First-principles data

solid Mo(dmamp)2(NtBu)2, molecular crystal, space group P-1, Z = 2 in the primitive cell, hypothetical structure based on the W analogue | rev-vdW-DF2 (remark: this method missed its lab check on differences between like compounds; probably too high, as the crystal has no thermal expansion or disorder) | sublimation entropy at 298 K and 1 bar 253 J/(mol K)
the sublimation Os2(C5Me5)2H4(s) → Os2(C5Me5)2H4(g), molecular crystal, space group P2/c, 2 formula units per primitive cell | rev-vdW-DF2 (remark: this method missed its lab check on differences between like compounds; probably too high, as the crystal has no thermal expansion or disorder; a very soft mode may overstate the entropy and pressure) | sublimation entropy at 298 K and 1 bar 252 J/(mol K)